Simulation summary

[HSE06 hybrid DFT] Ni4ZnAl (C2/m), (100) surface, 11.5 Å film: calculated band-gap energy = 0.00 eV
[HSE06 hybrid DFT] Pb2CdS3 (Imm2), (100) surface, 4.2 Å film: calculated band-gap energy = 2.53 eV